With r2SCAN, we obtain for KNi2Se2 [No. 139] a D(E) averaged from about 0.2 eV below to about 0.2 eV above EF of 1.117 states/eV per atom.
With LDA, we obtain for a (111)-oriented film of TiCo3 (about 8 Å thick, with Pt for the outermost Co) a D(E) averaged from about 0.2 eV below to about 0.2 eV above EF of 1.091 states/eV per atom, a near-EF spin polarization of -23.31 % and a maximum site-projected spin moment of 0.845 Bohr magnetons.
Calculations on a (110) slab of fluorite-type NiSi2 (13.5 Å film) with r2SCAN yield a D(E) averaged from about 0.2 eV below to about 0.2 eV above EF of 0.264 states/eV per atom.
Calculations on a (110) slab of B2 GaCo [No. 221] (4.1 Å film) with LDA (VWN) (remark: doubtful) yield a D(E) averaged from about 0.2 eV below to about 0.2 eV above EF of 1.626 states/eV per atom.
With r2SCAN, we obtain for MgAl5 [C2/m] a D(E) averaged from about 0.2 eV below to about 0.2 eV above EF of 0.343 states/eV per atom.
With PW91, we obtain for a free-standing 2D crystal of NbSnS2Se2 [No. 8] (2 layers) a D(E) averaged from about 0.2 eV below to about 0.2 eV above EF of 0.429 states/eV per atom.
Calculations on the (0001) surface of Rh3Si2 [P-3m1] (15.1 Å film) with revPBE yield a D(E) averaged from about 0.2 eV below to about 0.2 eV above EF of 0.450 states/eV per atom.
Calculations on a sheet of TaS2 [R-3m] (1 layer) with rev-vdW-DF2 yield a D(E) averaged from about 0.2 eV below to about 0.2 eV above EF of 0.487 states/eV per atom.